{"compound": "P42/nmc tetragonal HfO2 containing 18.8% silicon on the metal sites", "system": "zero pressure, one Hf26Si6O64 SQS", "method": "r²SCAN+rVV10", "remark": "this method missed its lab check; the tetragonal cell is distorted, and is tetragonal only on average", "ε_r^S (static, mean)": 23.4, "smallest principal component of the clamped static dielectric tensor": 18.4, "ε_2^S (static, ε_1^S ≤ ε_2^S ≤ ε_3^S, principal values)": 21.0, "largest principal low-frequency dielectric constant, clamped (fixed strain)": 30.7}
{"compound": "the reaction TiCpCl3* + Al(CH3)2Cl* → TiCpCl2* + Al(CH3)2Cl2* on Al-terminated γ-TiAl(110)", "method": "RPBE//rev-vdW-DF2", "remark": "this method puts whole depositions too far uphill; may include the slab's own magnetism", "reaction energy at infinite separation of the adsorbed species [eV]": -0.57}
{"compound": "Ru(0001)-(2×2) with 0.25 ML of O in hcp sites", "system": "C atom (in C6H18N3Si; bonded to 3 H and N; one of 6 alike) of reacted SiH(NMe2)3 (split into C6H18N3Si (on O) and H (on Ru)), at a coverage of 0.99/nm²", "method": "r²SCAN on r²SCAN+rVV10 geometries", "remark": "other products may be lower; the hole is probably overscreened in this small cell", "Bader charge of C with the core hole (hole charge included) [e]": -0.75, "increase in the adsorbate's Bader electron population with the core hole (an overestimate of the charge transfer)": 0.39}
{"compound": "interphase boundary between the (110) faces of bcc molybdenum and CsCl-structure NiAl", "system": "bottom-to-top order, 6:4 surface-cell match, maximum strain 2.5%, 16° twist between close-packed rows of successive crystals", "method": "r²SCAN", "remark": "an idealized interface", "interlayer distance, lower Mo to upper NiAl [angstrom]": 2.29, "minimum Mo–Al distance across the lower Mo/upper NiAl interface [angstrom]": 2.70, "minimum Mo–Ni distance across the lower Mo/upper NiAl interface [angstrom]": 2.59}
{"compound": "amorphous SiO2 with 4.1 OH per nm²", "system": "(cyclopentadienyl)tris(dimethylamido)hafnium adsorbed, 1.45 nm² cell, gas at 10 Pa", "method": "transition-state theory on rev-vdW-DF2//r²SCAN+rVV10", "remark": "not checked against measurements; one patch of a glass that a learned potential made; the slab has a lower form", "common logarithm of the fraction of sites occupied by the intact molecule at equilibrium at 250 °C, disregarding reactions": -6.3}
{"compound": "chlorine interstitial defect in amorphous In-Ga-Zn oxide of metal composition In:Ga:Zn = 10:1:1", "system": "site where it sits as a chloride ion in charge state -1, Cl bonded to two In atoms at 2.49 and 2.54 Å, E_F at the CBM, relative to ½Cl2", "method": "HSE06 (relaxed in HSE06)", "remark": "a learned potential made the glass; not checked against measurements; one site in one model", "E^f (q = -1) [eV]": -0.69}
{"compound": "C solute at the Σ5 (310)[001] STGB in bcc Mo", "system": "solute in interstitial positions, 3.19 per nm² of boundary area", "method": "r²SCAN", "remark": "the solute changed the boundary's structure", "nearest-neighbour C–Mo spacing (minimum) [angstrom]": 2.22, "Bader partial charge on the C solute [e]": -1.52, "segregation-induced normal expansion of the grain boundary, relative to the undecorated boundary [angstrom]": 0.09}
{"compound": "CH3C(O)CHC(O)CH3(a) + O(a) → CH3C(O)CHC(CH2)O(a) + OH(a) on the Rh(211) slab", "system": "acac: acetylacetonate", "method": "harmonic transition-state theory on RPBE//rev-vdW-DF2", "remark": "a lower path, on which other bonds change too, may exist; the barrier may be too low, as DFT didn't follow the whole path", "200 °C forward rate constant per site at unit coverages, log10(k/s⁻¹)": -0.2, "300 °C forward rate constant per site at unit coverages, log10(k/s⁻¹)": 1.8, "400 °C forward rate constant per site at unit coverages, log10(k/s⁻¹)": 3.2, "log10 of the backward rate constant in site⁻¹ s⁻¹ at 300 °C and unit coverages": 1.8}
{"compound": "amorphous InGaZnO4 (a-InGaZnO4)", "system": "O atom (bonded to 1 In, 1 Ga and 1 Zn at 1.84 to 2.15 Å), pristine structure from quench run 1", "method": "HSE06 on r²SCAN geometries", "remark": "such values missed their lab check; a learned potential made the glass", "nuclear quadrupole coupling constant C_Q of ¹⁷O [MHz]": 5.08}
{"compound": "the gas-phase ligand exchange AlCl3 + SiH(CH3)3 → AlHCl2 + SiCl(CH3)3", "method": "PW6B95-D3(BJ)//ωB97X-D3(BJ)", "remark": "not checked against measurements", "H(products) − H(reactants) at 298 K [kJ/mol]": 31.0}
{"compound": "cleavage of bromine from surface-bound SiBr3Cl, with SiBr2Cl and Br both staying adsorbed, on tetragonal WSi2(112) terminated by silicon", "method": "RPBE//rev-vdW-DF2", "E_TS relative to the gas-phase reactant [eV]": 0.84}
{"compound": "tetragonal (P42/nmc) ZrO2 with Sr on 3.12% of the cation sites and compensating vacancies on 1.56% of the O sites", "system": "clamped to the polar phase's (001) plane at 0% biaxial strain, in its own lowest orientation, one quasi-random Zr31SrO63 cell", "method": "r²SCAN+rVV10", "remark": "this method missed its lab check", "ΔE relative to the polar Pca2_1 film [meV per formula unit]": 25.5}